## 4H-SiC [P63mc], B on Si's site next to Cl on C's site, 4H polytype, charge +1, spin 1/2, on the hexagonal site of C and the quasi-cubic site of Si, about C1 symmetry, nucleus: C with 4 Si at 1.83 to 1.91 Å, 1.83 Å from the atom with the most spin
hybrid DFT (HSE06) results
¹³C hyperfine tensor eigenvalue with the smallest absolute value: 27.9 MHz
middle principal component of the carbon-13 HFC tensor (ordered by magnitude): 28.1 MHz
¹³C hyperfine tensor eigenvalue with the largest absolute value: 32.8 MHz
core polarisation term of the ¹³C isotropic HFCC: 0.43 MHz

## second transition state in the aqueous cleavage of the Si-O bond of Si(OSiH3)2(CH3)-OSiH3 (a cluster model of a low-k organosilicate) by HF with H3O⁺, 3 further explicit waters, etchant at 1 mol/L, its parts already together, associative path; at this point: H transfer
B3LYP-D4/C-PCM results
r(Si–O_leaving): 1.853 Å
magnitude of the unstable-mode frequency: 459 1/cm